1. quartz (SiO2) [P3_221], complex formed by substitutional S on the O site and substitutional As on the Si site, ground-state structure at each charge state q: r²SCAN (remark: not checked against measurements) (-/0) defect level above the top of the valence band 3.39 eV, pressure derivative of the (0/-1) level position above the valence-band maximum 33 meV/GPa, rate of change with pressure of EC − ET for the (0/-1) level 60 meV/GPa
2. reaction Ir(CH2CHCH2)(CO)3(g) + 1/4 N2H4(g) → Ir(s) + 3/2 C2H2(g) + 3 CO(g) + 3/2 H2(g) + 1/4 N2(g): optB88-vdW//rev-vdW-DF2 (remark: this method missed its lab check, putting depositions too far uphill) ΔE_rxn (electronic) 5.07 eV, ΔG at 200 °C with each gas at 1 bar 1.16 eV, ΔG at 300 °C with each gas at 1 bar 0.47 eV, ΔG at 400 °C with each gas at 1 bar -0.22 eV
3. amorphous Al2O3 on amorphous InGaZnO4, Al atom (bonded to 4 O at 1.74 to 1.85 Å; 3.2 Å from the defect's centre; 1.0 Å into the amorphous Al2O3 from the interface) at an O vacancy with added H (charge +3; 0.4 Å into the amorphous InGaZnO4 from the interface) in a stack: PBEsol ΔSCF on HSE06 geometries (remark: atoms' shifts narrowly missed their lab check; one small model of the interface; includes a wider rearrangement of the stack; an unsure alignment; atoms move off their sites; the passivant doesn't stay bonded at the defect; the frozen core made Al's shifts 12% off in test molecules) defect-induced shift in the Al 2p binding energy of the same atom 1.47 eV, initial-state component of the Al 2p CLS vs. the same atom in the defect-free cell 1.47 eV, core-hole screening contribution to the Al 2p shift with respect to the same atom in the absence of the defect 0.00 eV
4. reaction Hf(NH2)CpCl3* + H* → Hf(NH2)CpCl2* + HCl* on Hf/N-terminated HfN(100): harmonic transition-state theory on RPBE//rev-vdW-DF2 (remark: a reactant or product has no intact minimum) log10 of the site-normalized forward rate constant in s⁻¹ at unit coverages, 200 °C -26.5, log10 of the site-normalized forward rate constant in s⁻¹ at unit coverages, 300 °C -19.6, log10 of the site-normalized forward rate constant in s⁻¹ at unit coverages, 400 °C -14.8
5. polar orthorhombic (Pca21) Hf0.5Zr0.5O2, biaxially strained (-1%) (011) film, single Hf16Zr16O64 SQS, coherent polarization reversal by exchange of the polar and nonpolar spacer layers: GGA-PBEsol (remark: not checked against measurements) polarization switching barrier 56.4 meV per formula unit, Psp (half the switching charge along c) 56.4 μC/cm2
6. NbSi2 [P6_222], C bound to the Nb vacancy, 4 Si around C, vacancy creation plus C insertion, diamond and elemental Nb reservoirs: r²SCAN+rVV10 on rescaled r²SCAN geometries (remark: not checked against measurements) E_sol (no ZPE) 5.80 eV
7. amorphous In-Ga mixed oxide with a molar In-to-Ga ratio of 1:2, In atom (bonded to 6 O; 3.89 Å from the defect) at an O vacancy holding one H (charge -1; as H on metal; the missing O was bonded to 2 In and 1 Ga; nearest metals In at 1.6 Å, Ga at 1.8 Å, In at 2.5 Å, Ga at 3.1 Å and Ga at 3.3 Å): HSE06 on r²SCAN geometries (remark: such values missed their lab check, which had only other elements; a learned potential made the glass; metals trap two of the electrons, and in HSE06 such forms are almost never as stable as charge +1) ¹¹⁵In NQCC (C_Q) -158 MHz
8. VSi2 [P6_222], P interstitial defect, energetically preferred site, P with 4 Si and 4 V neighbors: r²SCAN minimum P-Si distance 2.16 Å, minimum P-V distance 2.49 Å, P offset from the nearest ideal Si position 1.66 Å
9. gaseous SiCl2(SH), name: dichloro(sulfanyl)silicon: binary-encounter-Bethe (BEB) theory on G0W0 levels//ωB97X-D3(BJ) (remark: not checked against measurements) electron impact energy at maximum σ_ion 64 eV
10. decomposition of surface-bound Pt(CH2CHCH2)2 to surface-bound Pt(CH2CHCH2)(CH2CCH2) and hydrogen adatom on Pt(111): r²SCAN+rVV10//rev-vdW-DF2 (remark: the same calculation in rev-vdW-DF2 missed its lab check) forward barrier Ea,fwd, referenced to the adsorbed reactant 0.71 eV, transition-state energy relative to the gas-phase reactant -3.13 eV
11. Cu [Fm-3m], ordered alloy with Ca on 1 of 16 Cu sites, neutral Cu15Ca cell of symmetry Im-3m, in tension along [110], other stresses relaxed: r²SCAN separation of the neighboring copper atoms pulled apart most under tensile loading to 0% strain 2.488 Å, separation of the neighboring copper atoms pulled apart most under tensile loading to 1% strain 2.519 Å, separation of the neighboring copper atoms pulled apart most under tensile loading to 2.5% strain 2.568 Å, separation of the neighboring copper atoms pulled apart most under tensile loading to 3.8% strain 2.610 Å, separation of the neighboring copper atoms pulled apart most under tensile loading to 4.4% strain 2.632 Å, separation of the neighboring copper atoms pulled apart most under tensile loading to 5% strain 2.655 Å
12. Al3Ni2 [P-3m1], Br bound to the Ni vacancy, relative to the defect-free crystal, Br adjacent to 7 Al, HBr as Br source and H2 as by-product, pure Ni as reservoir for the removed Ni: PBEsol on rescaled r²SCAN geometries (remark: not checked against measurements) E_sol (no ZPE) 4.10 eV, energy of dissolution (r2SCAN ZPVE included) 4.10 eV
13. a-In–Ga–Zn–O with cation ratio In:Ga:Zn = 2:3:1, O atom (bonded to 3 Ga at 1.82 to 2.02 Å), melt-quench model no. 4, without defects: LAK on r²SCAN geometries (remark: such values missed their lab check; a learned potential made the glass) C_Q(¹⁷O) 3.61 MHz
14. Al3Nb [I4/mmm], substitutional Fe on the Nb site, rich limits from the elemental reference phases or the onset of spontaneous vacancy formation, neglecting secondary compound phases: optB86b-vdW on r²SCAN geometries (remark: not checked against measurements) dissolution energy of Fe from bulk Fe (Nb-rich) 1.43 eV, dissolution energy of Fe from bulk Fe (Al-rich) -0.25 eV
15. bare amorphous HfO2, surface O atom (bonded to H and 2 Hf; donating an H bond to O; 0.2 Å above the adsorbate-free surface's top heavy atom) beside reacted EtOH (split into C2H5O (on Hf) and H (on O)), coverage 0.84 per nm²: r²SCAN+rVV10 (remark: one small patch, and a learned potential made the glass; other products may be lower) bond length d(O-H) 1.01 Å, shortest O-Hf bond distance 2.12 Å, longest O–Hf bond length 2.14 Å, d(H···O) of the donated H-bond 1.60 Å
16. an O vacancy near the interface of amorphous SiO2 on β-Ga2O3(-201), 3.0 Å into the β-Ga2O3 from interface 2, at a site bonded to 4 Ga: HISS (remark: one site in one model; shallow levels aren't counted; includes a wider rearrangement of the stack) equilibrium charge state for EF at EV of β-Ga2O3 2 e, stable charge state q for EF at conduction-band minimum of β-Ga2O3 -1 e
17. wurtzite ZnO [P6_3mc], complex formed by substitutional Na on the Zn site and substitutional N on the O site, charge -1, spin 1/2, about C3v symmetry, nucleus: O with 4 Zn at 1.96 to 1.99 Å, 3.29 Å from the atom with the most spin, mean of 6 alike: DD-PBE0 on HSE06 geometries isotropic ¹⁷O hyperfine constant A_iso 1.80 MHz, electron–nuclear dipolar coupling constant T for ¹⁷O (A∥ = A_iso + 2T) -0.20 MHz, ¹⁷O quadrupole coupling constant -0.36 MHz, integrated spin magnetization in the atom's Voronoi volume -0.001 electrons
18. clean Ru(0001) surface, band of the antisymmetric deformation of CH3 bonded to Ru and Si (mixed with the antisymmetric deformation of CH3 bonded to Si; the higher in wavenumber of 2 such; 2 modes per cell) at the reacting site after the step SiHMe3 → SiMe3* + H*, 1.0 nm² supercell: rev-vdW-DF2 (remark: not checked against measurements; the product may have lower forms) infrared intensity per cell for polarization perpendicular to the surface 0.4 km/mol
19. alpha-Al2O3 [R-3c], N on O's site next to Si on Al's site, charge -1, spin 1/2, about C1 symmetry, nucleus: O with 3 Al at 1.79 to 1.91 Å, 2.37 Å from the atom with the most spin: HSE (remark: this charge is never the stable one) isotropic ¹⁷O hyperfine constant A_iso -81.4 MHz, electron–nuclear dipolar coupling constant T for ¹⁷O (A∥ = A_iso + 2T) -9.65 MHz, ¹⁷O quadrupole coupling constant 2.72 MHz, EFG asymmetry parameter η 0.68, integrated spin magnetization in the atom's Voronoi volume 0.074 electrons, s-orbital spin population in the atom's PAW sphere 0.009 electrons
20. C [Fd-3m], substitutional Mo dopant, charge -1, spin 1/2, about D2d symmetry, nucleus: C with 4 C at 1.50 to 1.56 Å, 2.59 Å from the atom with the most spin, mean of 8 alike: HSE ¹³C Fermi contact term a 9.71 MHz, dipolar ¹³C hyperfine coupling constant T (A∥ = a_iso + 2T) 1.28 MHz, integrated spin magnetization in the atom's Voronoi volume 0.008 electrons, s-orbital spin population in the atom's PAW sphere 0.001 electrons, integrated p spin density inside the atomic PAW sphere 0.003 electrons
21. N on O's site in amorphous In-Zn oxide (In:Zn = 5:1), at an O site originally bonded to In at 2.05 Å, In at 2.09 Å, In at 2.09 Å: DD-PBE0 (remark: a learned potential made the glass; not checked against measurements, and a related check on crystals missed; one site in one model; may include the glass's own relaxation; includes a lasting rearrangement of the glass) (-/+) defect level below the bottom of the conduction band 0.61 eV, (-/+) defect level above the top of the valence band 1.78 eV
22. AlN(10-10), with one NH2 on each top Al and one H on each top N, band of the antisymmetric N-H stretch of hydrogen-bonded NH2 bonded to Al (2 modes per cell) at the reacting site after the step N-H* + N-Hf(NH2)3* → (N)2Hf(NH2)2* + NH3 (earlier: HfCl4 binds at N-H and loses Cl as HCl, then NH3 replaces the grafted group's Cl with NH2, releasing HCl (three times)), 0.9 nm² cell: GGA-PBEsol (remark: the product may have lower forms) d_avg of the bonds involved in the stretching mode 1.022 Å
23. monoclinic ZrO2 [P21/c], Cl on O's site next to Sr on Zr's site, charge -2, spin 1/2, on the O site with 3 Zr at a mean 2.09 Å, about C1 symmetry, nucleus: O with 4 Zr at 2.13 to 2.23 Å, 2.15 Å from the atom with the most spin: DD-PBE0 on HSE06 geometries isotropic ¹⁷O hyperfine constant A_iso 0.07 MHz, electron–nuclear dipolar coupling constant T for ¹⁷O (A∥ = A_iso + 2T) -2.93 MHz, ¹⁷O quadrupole coupling constant -1.05 MHz, integrated spin magnetization in the atom's Voronoi volume 0.040 electrons
24. the gas-phase oxidative addition Mo(C6H6)(CO)2 + HCl → MoH(C6H6)Cl(CO)2: ωB97X-D3(BJ) Hirshfeld atomic charge on molybdenum in reactant 1 0.32 e, Cl–H bond length (reacting bond, second reactant) 1.28 Å, BO_Mayer(Cl–H) of the reacting bond in reactant 2 0.99, Hirshfeld partial charge on the Cl atom of the second reactant -0.13 e